DFT results

Ba2SrAl2As4 [C2/m] by r²SCAN -> K0 40 GPa
rhombohedral BaSrZnGe [R3m] by PBEsol -> K0 25 GPa
YAgSe2 [Pmm2] by PBEsol -> K0 57 GPa
rhombohedral In2PbBr6 [R3] by PBEsol -> K0 10 GPa
tetragonal TiSiC2 [P-4m2] by PET-OMAD-S (machine-learned potential) -> K0 184 GPa
YPtAg [Cmcm] by PBEsol -> K0 118 GPa
tetragonal CaHfSb [P4/nmm] by PET-OMat-S (machine-learned potential) -> K0 61 GPa
rhombohedral LaFe2Si [R-3m] by MACE-MPA-0 (machine-learned potential) -> K0 84 GPa
monoclinic InAlB2N4 [Pm] by r²SCAN -> K0 241 GPa
trigonal In2SiSTe2 [P3m1] by HSE06 -> K0 25 GPa
monoclinic Li4HfPtO6 [C2] by PBEsol -> K0 99 GPa
Ba2IrO6 [Fm-3m] by PBEsol -> K0 65 GPa
tetragonal Cs3KS2 [P-4m2] by PET-OMAD-S (machine-learned potential) -> K0 18 GPa
cubic CsK2As [Fm-3m] by PBEsol -> K0 16 GPa
orthorhombic Ta2NbGe6 [C222] by PBEsol -> K0 163 GPa
rhombohedral Ga7P3As2Sb2 [R3m] by PBEsol -> K0 68 GPa
triclinic AlPOTeSe2 [P1] by MACE-MPA-0 (machine-learned potential) -> K0 23 GPa
Ti6PdSn [Pm-3] by r²SCAN -> K0 132 GPa
cubic LaNiBi [F-43m] by PET-OMat-S (machine-learned potential) -> K0 67 GPa
Ti3NiPd2Ge3 [Amm2] by PET-OMat-S (machine-learned potential) -> K0 149 GPa
rhombohedral Hg3ZnSTe3 [R3m] by PBEsol -> K0 46 GPa
MgY3N [Pm-3m] by HSE06 -> K0 76 GPa
Al4SbBi3 [P-43m] by HSE12s -> K0 49 GPa
orthorhombic Lu2S2Te [Immm] by MACE-MPA-0 (machine-learned potential) -> K0 44 GPa
rhombohedral Al3GaPAs3 [R3m] by PBEsol -> K0 75 GPa
orthorhombic NbPt [Amm2] by PBEsol -> K0 230 GPa
tetragonal Ba2Mg2P2O [I4/mmm] by PBEsol -> K0 46 GPa
orthorhombic Ag2ZnSnS2Se2 [Fmm2] by PET-OMat-S (machine-learned potential) -> K0 50 GPa
cubic Hf3TaN [Pm-3m] by PBEsol -> K0 182 GPa
monoclinic cadmium carbodiimide (CdCN2) [C2/m] by PET-OMAD-S (machine-learned potential) -> K0 92 GPa
Mg2Nb2O7 [C2/m] by PBEsol -> K0 109 GPa
La2YGa [P4/mmm] by PET-OMAD-S (machine-learned potential) -> K0 47 GPa